Calculated properties

formula & space group & case & method & remark & result \\
\hline
CuPt-ordered In0.5Ga0.5Sb & R3m & -0.8% biaxial strain in the (0001) plane & PET-MAD-S 1.6 (machine-learned potential) & without LO-TO splitting & highest optical phonon frequency at Γ 206 cm^-1 \\
LuAlO3 (LuAP) & I4/mcm & - & DFT (PBE) & - & atomic volume 9.9 A^3/atom \\